DFT results

WTiC in R3m, No. 160 was studied in SevenNet-l3i5 (machine-learned potential), where its lowest zone-center optical phonon frequency (negative if imaginary) equals 183.1 cm⁻¹. Within PBEsol, fluorite-type cobalt disilicide (uniaxially strained by +1% along [110]) is found to have a density of states within about 0.2 eV of the Fermi energy of 0.342 states/eV per atom, a mean carrier speed at the Fermi energy of 7.466 10⁵ m/s, a Drude ħω_p (rms average over x, y and z) of 6.441 eV, a ρ_0λ averaged over transport directions of 9.232 10⁻¹⁶ Ω m², an energy relative to the unstrained structure of 0.891 meV atom⁻¹ and a uniaxial stress (tension positive) of 2.282 GPa. Experiment gives unstrained CoSi2 (Fm-3m) a plasma energy of 5.8 eV (optical). YPS4 in I-4 (on the lattice of InPS4) was studied in PBEsol, where its lowest zone-center optical phonon frequency (negative if imaginary) equals 36.88 cm⁻¹. Within PBEsol, ScGaAl2N4 in P4mm, No. 99 (uniaxially strained by -1% along [001]) is found to have an elastic modulus C33 of 437.6 GPa, an elastic modulus C44 of 217.3 GPa, an energy relative to the unstrained structure of 0.959 meV atom⁻¹, a uniaxial stress (tension positive) of -3.298 GPa, a Poisson's ratio (Hill) of 0.202 and an isotropic aggregate V_P of 9.684 km/s. Within optB88-vdW, rhombohedral antimony in R-3m, No. 166 ((0001) in-plane biaxial strain of -1%) is found to have a calculated electronic band gap of 0.00 eV. Measurements on unstrained Sb (amorphous) find a band gap of 0.1 eV. HfPtSi in F-43m, No. 216 was studied in rSCAN, where its ΔH_f equals -1.11 eV atom⁻¹. Within r2SCAN, RhRu in P3m1 is found to have a volume of 13.6 Å³/atom. Within SevenNet-l3i5 (machine-learned potential), Zr2NbCN2 in I4mm, No. 107 is found to have a volume of 12.1 Å³/atom. InAlO3 in R3m, No. 160 ((0001) in-plane biaxial strain of -0.5%) was studied in rev-vdW-DF2, where its volume equals 11.0 Å³/atom. MgCu2-type SrAl2 in Fd-3m, No. 227 was studied in PBE, where its volume equals 23.8 Å³/atom. TiMoCu2 in P4mm, No. 99 was studied in PBEsol, where its lowest zone-center optical phonon frequency (negative if imaginary) equals 130.5 cm⁻¹. Within PBEsol, InP (indium phosphide) ((111) in-plane biaxial strain of +0.75%) is found to have a G_VRH of 31.97 GPa, a Young's modulus (Voigt–Reuss–Hill average) of 82.09 GPa, an energy relative to the unstrained structure of 1.223 meV atom⁻¹, a half-trace of the in-plane stress tensor (compression negative) of 1.017 GPa and a Poisson's ratio (Hill) of 0.284. In the lab, unstrained InP (F-43m) shows a Young's modulus of 86 GPa and a Poisson's ratio of 0.36. In the lab, unstrained InP (zincblende, F-43m) shows a shear modulus of 36.5 GPa (isotropic polycrystal average). B1 scandium phosphide was studied in r2SCAN, where its density of states within about 0.2 eV of the Fermi energy equals 0.104 states/eV per atom, its Drude ħω_p (rms average over x, y and z) equals 2.694 eV and its ρ_0λ averaged over transport directions equals 49.33 10⁻¹⁶ Ω m². beta-copper(I) chloride was studied in TPSS, where its average electron effective mass equals 0.25 m₀. Measurements on CuCl (zinc blende, F-43m) find an electron mass of 0.42 m_e. Within PET-OMAD-S (machine-learned potential), CsCl-type PdIn (remark: without LO-TO splitting) is found to have a highest phonon wavenumber at q = 0 (without LO–TO splitting) of 146 cm⁻¹. Within HSE06, AlAs (aluminum arsenide) (uniaxially strained by +1.5% along [111]) is found to have a calculated minimum direct band gap of 2.728 eV. As measured, unstrained AlAs (zincblende, F-43m) has a smallest direct gap of 3.02 eV (300 K).